Calculated properties

compound; case; functional; remark; result
substitutional Co on the Mo site next to S vacancy in freestanding 2H-MoS2 monolayer; -; HSE06; not checked against measurements; pairing energy (neutral pair from neutral constituents, energy released on pairing) 1.85 eV
reaction Ru(cymene)(tmm)* → Ru(CH2C(CH)CH2)(cymene)* + H* on Ru(0001) precovered with 10.1 H per nm²; 1.59 nm² cell, cymene: p-cymene, tmm: trimethylenemethane; harmonic transition-state theory on optB88-vdW//rev-vdW-DF2; "the same calculation in rev-vdW-DF2 missed its lab check on clean surfaces' barriers; the search may have missed a lower arrangement of the layer; may be too fast, as any rise to the separated fragments isn't counted"; "base-10 logarithm of the forward reaction rate constant in s⁻¹ at 200 °C 12.0; base-10 logarithm of the forward reaction rate constant in s⁻¹ at 300 °C 12.2; base-10 logarithm of the forward reaction rate constant in s⁻¹ at 400 °C 12.3"
clean silicon (100) surface with p(2×2) dimer buckling; "band of the Si-N stretch of N bonded to two C and Si (mixed with the motion of the slab's own bonds; symmetric N-C stretch of CH3 bonded to N; one mode per cell) at the reacting site after the step SiMe3(NMe2) → SiMe3* + NMe2*, 1.2 nm² per periodic cell"; r2SCAN+rVV10; the product may have lower forms; "average interatomic distance in the bonds that stretch 1.728 angstrom; Cartesian harmonic force constant k coupling the two atoms along their bond 20.5 eV/Å²; contribution of the assigned motion to the band 51 %"
CH3O-covered Si-terminated NiSi2(111); slab cell with a surface area of 1.15 nm²; optB88-vdW//rev-vdW-DF2; "not checked against measurements; the surface itself rearranges; at best metastable in rev-vdW-DF2; may be far too high, as forms that rebuild the surface were set aside"; mean formation energy per adsorbate at 12.2 per nm², referenced to CH4(g), H2O(g) and H2(g) 0.62 eV